Computed values

1. half-Heusler ScPtSb (F4̄3m): DFT-r2SCAN hydrogenic donor ionization energy E_D 51.5 meV, effective donor Bohr radius a_D 7.3 Å, static permittivity ε_s in the screened Coulomb potential of a point charge 18.7
2. Mg₂HgZnSe₄ (I4̄2m), (110) surface plane: DFT-r2SCAN surface energy 0.4 J/m^2
3. MnFe4Ga (P3m1): DFT-r2SCAN total magnetic moment per atom 2.1 μB per atom
4. rutile germanium oxide, (110) surface plane: G₀W₀@r²SCAN, with the vacuum from r²SCAN G₀W₀ ionisation potential (IP) 9.90 eV, electron affinity from one-shot GW 5.50 eV
5. ScGa₂ (P6/mmm): DFT-r2SCAN incompressibility 90 GPa
6. MgTa₂N₄ (Cmcm): DFT-r2SCAN elongation of the Wulff shape 1.06, equilibrium morphology flatness 1.06, Wulff area ratio A_{hkl}/A_total for the dominant form 32 %, mean specific surface energy of the Wulff polyhedron 1.60 J/m^2, formation energy at a particle size of 5 nm -1.059 eV per atom, ECS sphericity 0.91
7. KLaSi(CN₂)₄ (P2₁2₁2): r²SCAN+rVV10 incompressibility 47 GPa
8. Mg2ReIr4B2As (P4/mbm): DFT-r2SCAN total magnetic moment per atom 0.0 μB per atom
9. half-Heusler MgAuSn: DFT-r2SCAN crystallographic density D_x 8.47 g/cc, formation energy with respect to competing phases -61 meV atom⁻¹, cohesion energy 3.25 eV per atom, density of states at the Fermi level 0.33 per eV per atom
10. Sr₂Bi₂Se₅ (P3̄m1), P interstitial: r²SCAN+rVV10, against HSE06's band edges donor ionization energy ΔE_D from the conduction band edge 0.26 eV, acceptor ionization energy ΔE_A from the valence band edge 1.08 eV, ionisation energy of the defect's deepest level with respect to the closer band edge 0.55 eV
11. CaHf₄Se₈ (R3̄m): r²SCAN+rVV10 crystallographic density D_x 6.98 g/cc, formation energy with respect to competing phases 8 meV atom⁻¹, cohesion energy 5.52 eV per atom, density of states at the Fermi level 0.31 per eV per atom
12. Mg₂CdTe₃ (Cc), (010) surface plane: the study of adsorption in HSE06+D4 (starting from r²SCAN+rVV10's structures) CO adsorption energy (HSE06+D4) -0.52 eV